Computed values

With r2SCAN, we obtain for In2AlPSb2 (I-4m2) a volume of 30 Å³ per atom. Calculations on CsRb2Au3Bi2 (R-3m) with LAK yield an energy of formation of -0.5 eV per atom. With HSE06, we obtain for CdZn3Se4 (P-4m2) (-0.75% biaxial strain in the (110) plane) a volume of 24 Å³ per atom. Calculations on Sr2Cd3O5 (Cmmm) with PBEsol yield a volume of 16 Å³ per atom. Calculations on Ba2SrZn3O6 (C2) with AM05 yield a volume of 16 Å³ per atom. With N12, we obtain for PRhF6 (R-3) a largest spin moment on one atom of 1.800 μB. With PBEsol, we obtain for Co8B3C (P422) (remark: without LO-TO splitting) a top optical phonon of 553 cm⁻¹. With Stillinger-Weber (force field), we obtain for ordered Hg0.8Cd0.2Se0.4Te0.6 (Imm2) (biaxial ε_∥ = -0.5%, (010) plane) a lowest optical phonon at the zone centre (negative if imaginary) of 32.24 cm⁻¹.